DFT results

| Crystal | Space group | System | Theory | Remark | Result |
|---|---|---|---|---|---|
| rutile (TiO2) | - | H_i-H_i pair, charge +1, spin 1/2, about C1 symmetry, nucleus: O with 3 Ti at 1.85 to 2.04 Å, 2.04 Å from the atom with the most spin | HSE06 hybrid DFT | this charge is never the stable one | isotropic ¹⁷O HFCC 5.84 MHz; ¹⁷O anisotropic HFCC A_aniso (A∥ = A_iso + 2A_aniso) -2.87 MHz; Voronoi spin population of the atom 0.015 electrons; s-orbital spin population in the atom's PAW sphere -0.001 electrons; p-orbital spin population in the atom's PAW sphere -0.007 electrons |
| HBr adsorbed on hydroxylated α-Al2O3(0001), with 15.3 bridging OH per nm² | - | coverage 0.73 per nm², intact | RPA@PBEsol//r2SCAN+rVV10 | not checked against measurements; at best metastable, as a reacted form is lower in r2SCAN+rVV10 | energy of adsorption, negative when adsorption is favorable -0.17 eV |
| amorphous In-Ga-Zn oxide (In:Ga:Zn = 2:1:1) | - | H atom (neighbours Zn at 1.74 Å (which has 3 O), In at 1.94 Å (4 O), In at 2.41 Å (4 O); nearest O at 2.76 and 2.91 Å) at an O vacancy holding one H (charge +1; as H on metal; the missing O was bonded to 3 In and 1 Zn; nearest metals Zn at 1.9 Å, In at 2.1 Å, In at 2.5 Å, In at 2.6 Å and Zn at 3.5 Å) | r2SCAN meta-GGA | such values missed their lab check, which had only other elements; a learned potential made the glass | ²H quadrupole coupling C_Q (eQV_zz/h) 0.035 MHz; quadrupolar asymmetry parameter ηQ 0.62 |
| the gas-phase ion-pair formation e⁻ + C2HCl3 → CCl2⁻ + CHCl⁺ + e⁻ | - | parent molecule: trichloroethylene | CCSD(T)//ωB97X-D3(BJ) | not checked against measurements | thermodynamic threshold (T = 0 K) 13.30 eV |
| CoAl | #221 | suspended (110)-oriented film, 4.99 nm in thickness,, 25 monolayers, 300 K, transport along [001] | DFT (PBEsol) | not checked against measurements | ballistic-limit G/W (chemical potential shift Δμ = -0.2 eV) 29.7 G₀/nm; ballistic-limit G/W (chemical potential shift Δμ = -0.1 eV) 29.8 G₀/nm; ballistic-limit G/W (chemical potential shift Δμ = +0.1 eV) 38.9 G₀/nm; ballistic-limit G/W (chemical potential shift Δμ = +0.2 eV) 52.8 G₀/nm |
| gaseous CCl2I2 | - | name: dichlorodiiodomethane | B2GP-PLYP-D3(BJ)//ωB97X-D3(BJ) | - | ionization energy without geometry relaxation 9.24 eV |
| the gas-phase dissociation ZrCl3(NCO)⁺ → ZrCl3⁺ + NCO | - | - | ωB97M-V//ωB97X-D3(BJ) | not checked against measurements | dissociation energy at 0 K 1.90 eV |
| gas-phase reaction [Ga(CF3)3]2 → 2 Ga(CF3)3 | - | - | ωB97M(2)//PBE0-D3(BJ) | the dimer is a loose pair | ΔH_diss at 298 K 89.7 kJ mol⁻¹ |
| H2 adsorbed on Mo(110) | - | - | RPBE//rev-vdW-DF2 | the same calculation in rev-vdW-DF2 missed its lab check | Ead (negative = bound) -0.21 eV |
| SiC | #216 | Si-site Al at the (111) ISF, charge state -1 | r2SCAN (VASP) | - | Bader charge of Al at the site nearest the fault plane 2.3 e; d_min(Al–C) at the site closest to the fault plane 1.976 Å; off-site shift Δr(Al) at the site closest to the fault 0.01 Å; Bader charge of Al far from the fault 2.3 e; d_min(Al–C) far from the fault 1.972 Å; distance of the Al atom from its ideal site in the bulk-like region far from the fault 0.00 Å |
| stack of ZrO2 (monoclinic, (010) orientation) between TiN(001) electrodes with its oxygen content raised by 5.5 atoms/nm² | - | Zr atom (bonded to 6 O at 1.95 to 2.18 Å; 3.1 Å into the monoclinic ZrO2(010) from the electrode's outer plane) in a stack | r2SCAN meta-GGA | one small model of the interface | Zr Bader charge (ground state) 2.67 e; number of screening electrons drawn onto the core-hole atom in states within roughly 1 eV of the Fermi energy 0.40 |
| pristine TiN(100) | - | bis(ethylbenzene)molybdenum adsorbed on a full inhibitor layer of butylphosphonic acid (bound by BuPO3H2 → PC4H10O3* + ½ H2; 5.6 per nm²), less one molecule per cell,, A = 1.78 nm², P = 10 Pa | transition-state theory on optB88-vdW//r2SCAN+rVV10 | not checked against measurements; its electronic state is in doubt; with estimated vibrations | base-10 logarithm of the equilibrium fractional coverage of the intact adsorbate at 250 °C, without reactions -7.9 |
| amorphous InGaZnO4 (cooled at 3 K/ps) | - | Zn atom (bonded to 4 O; 3.54 Å from the defect) at interstitial H (charge +1; as a hydroxyl; nearest metals Zn at 2.6 Å, Ga at 2.6 Å, Zn at 2.7 Å, In at 2.8 Å and In at 3.2 Å) | LAK on r2SCAN geometries | such values missed their lab check; a learned potential made the glass; includes a lasting rearrangement of the glass | zinc-67 quadrupolar coupling C_Q -13.1 MHz |
| interstitial O in a stack of amorphous HfO2 between TiN(001) electrodes | - | 1.7 Å from the electrode's outer plane at interface 1, 8.6×10¹³ per cm² | HSE06 hybrid DFT | one site in one model; the defect moves or rebonds away from this site | defect-to-electrode electron transfer (Bader charge analysis) -0.96; QTAIM atomic charge of O -1.30 e |
| dissociation of adsorbed CH2NH into adsorbed CH2N and H on Co(0001) | - | - | optB88-vdW//rev-vdW-DF2 | the same calculation in rev-vdW-DF2 missed its lab check | forward activation barrier from the adsorbed reactant 0.72 eV; transition-state energy relative to the gas-phase reactant -0.69 eV |
| gas-phase reaction RhCp(CO)2 → Rh(CO)2 + Cp | - | - | ωB97M(2)//PBE0-D3(BJ) | not checked against measurements; far from the other functionals | molar enthalpy of reaction at 298 K 412.8 kJ mol⁻¹ |